PBEsol ΔSCF on HSE06 geometries gives a Si atom (bonded to 3 O at 1.64 to 1.73 Å and 1 Hf at 2.83 Å; 1.3 Å from the defect's centre; 0.4 Å into the amorphous SiO2 from the interface) at an O vacancy (charge -1; spin moment 1 μB; 0.3 Å into the orthorhombic Hf0.5Zr0.5O2 from the interface) in a stack of orthorhombic Hf0.5Zr0.5O2(100) on amorphous SiO2 (remark: atoms' shifts narrowly missed their lab check; one small model of the interface; the alloy is an ordered stand-in; the mean of any spin-split line; the frozen core made Si's shifts 12% too large in test molecules) an EB(Si 2p, with defect) − EB(Si 2p, same atom without defect) of -1.62 eV. transition-state theory on optB88-vdW//r²SCAN+rVV10 gives the reaction HfCp(NMe2)3 → C11H22HfN3* + H* (by C-H scission; HfCp(NMe2)3 = (cyclopentadienyl)tris(dimethylamido)hafnium) at a full inhibitor layer of 3-hexyne (bound by hexyne → C6H9* + ½ H2; 3.4 per nm²) on bare W(110) (1.48 nm² cell, gas at 10 Pa) (remark: not checked against measurements; a product has no bond to the surface, and might desorb; with estimated vibrations) a log10(k_rev/s⁻¹) at 250 °C of -2.9. rev-vdW-DF2//r²SCAN+rVV10 gives the reaction [C2H3O2]* + HfCp(NMe2)3 → NMe2* + [C2H3O2]Hf(C5H5)(NMe2)2 (HfCp(NMe2)3 = (cyclopentadienyl)tris(dimethylamido)hafnium) at a full inhibitor layer of acetic acid (bound by AcOH + NH2* → C2H3O2* + NH3; 4.3 per nm²), less one molecule per cell, on NH₂/NH-terminated amorphous Si₃N₄ (4.3 NH₂/nm², 4.3 NH/nm²) (A = 1.16 nm² per cell) (remark: not checked against measurements; its edge-sharing tetrahedra may be unusually reactive; one patch of a glass that a learned potential made; the slab has a lower form) a final-state energy with products adsorbed, relative to reactants at infinite separation of -0.72 eV. rev-vdW-DF2 gives the reaction B2* → 2 B* on Al-terminated Al₃Ti(110) (remark: this method missed its lab check; the saddle has no imaginary mode on a rigid slab; a lower path, on which other bonds change too, may exist) a forward activation barrier from the adsorbed reactant of 2.26 eV. rev-vdW-DF2//r²SCAN+rVV10 gives bis(ethylcyclopentadienyl)ruthenium adsorbed on a full inhibitor layer of 3-hexyne (bound by hexyne → C6H9* + ½ H2; 3.2 per nm²), less one molecule per cell, on clean Ru(0001) (A = 1.57 nm² per cell) (remark: not checked against measurements) a ΔE_ads for the molecularly adsorbed state (negative = stable) of -0.66 eV. r²SCAN+rVV10 predicts that the reaction [C4H8O]H* + Ru(EtCp)2 → [C4H8O]Ru(EtCp)* + EtCpH (Ru(EtCp)2 = bis(ethylcyclopentadienyl)ruthenium) at a full inhibitor layer of butanal (bound by butanal + H* → C4H9O*; 3.0 per nm²), less one molecule per cell, on hydroxylated m-ZrO₂(1̄11) surface (4.5 bridging OH/nm²) (A = 1.33 nm² per cell) (remark: not checked against measurements; an unconfirmed saddle) has an ETS relative to the separated reactants of 1.61 eV and a surface reaction barrier starting from the adsorbed state of 2.75 eV. r²SCAN+rVV10 gives tetrakis(tert-butoxo)hafnium adsorbed on clean Pt(111) (A = 1.67 nm² per cell) (remark: its electronic state is in doubt) an adsorption-induced change in cell dipole moment, positive with the positive end outward of 1.17 e Å, an adsorption-induced work function change of -1.26 eV, a ΔZPE for adsorption of -0.07 eV and an adsorption entropy from harmonic vibrational frequencies at 250 °C and 1 bar of -277 J/(mol K). GGA-PBEsol predicts that perovskite CaTiO₃ with 1 Ga and 1 Nb both substituting for Ti per 8 formula units (most favorable arrangement found, cell and ions relaxed, space group P1, referred to pseudo-cubic axes a ≤ b ≤ c) (remark: not checked against measurements; functionals disagree on how polar it is; the cell is polar, so this may be a frozen ferroelectric's response; includes local shifts around the defects) has a P_ionic from formal oxidation states of 4.5 μC/cm².